First-principles data

Calculations on an ordered alloy with Cu substituting for 1 of 16 Mo atoms in Mo (molybdenum) (Im-3m, no. 229) (Mo15Cu cell in Pm-3m, no net charge) with r2SCAN meta-GGA (remark: good to about 1 Å³) yield a misfit volume per Cu solute atom with respect to the pure host of -2.8 Å³.